Calculated properties

With PET-OMat-S+D3(BJ) (machine-learned potential), we obtain for a neutral S_Mo center (next to 6 Se) in MoSSe (P-6m2) (24-atom cell, from the pure elements) a ΔEf of 4.5 eV. Calculations on a neutral V_Zn center (site 2 of 3) in CdZn5 (P-6m2) (24-atom cell, Cd-rich) with GGA-PBE yield a ΔEf of 0.2 eV. With SevenNet-l3i5 (machine-learned potential), we obtain for a neutral H_i center in GeSi5N8 (R-3m) (28-atom cell, from the pure elements) (remark: doubtful) a ΔEf of 2.1 eV. With PET-OMat-S (machine-learned potential), we obtain for a neutral C_i center in Pt (R-3m) (under +2.4% of biaxial strain in the (111) plane, 27-atom cell, from the pure elements) a ΔEf of 1.4 eV. With GGA-PBEsol, we obtain for a neutral V_S center (site 4 of 5) in Zn6S5Se (P3m1) (36-atom cell, from the pure elements) a ΔEf of 3.8 eV. With SevenNet-l3i5 (machine-learned potential), we obtain for a neutral Mo-on-Se antisite (next to 2 Mo and 1 Ti) in TiMo3S4Se4 (Pmm2) (24-atom cell, from the pure elements) (remark: doubtful: it includes the strain energy of another functional's geometry) a ΔEf of 3.0 eV. Calculations on a neutral V_S center (site 2 of 6) in PdTaNbS6 (Cm) (27-atom cell, from the pure elements) with DFT-LDA (remark: doubtful: it includes the strain energy of another functional's geometry) yield a ΔEf of 3.1 eV. Calculations on a neutral Cu vacancy in MgCuP (Pnma) (24-atom cell, from the pure elements) with MACE-MPA-0 (machine-learned potential) yield a ΔEf of 0.4 eV.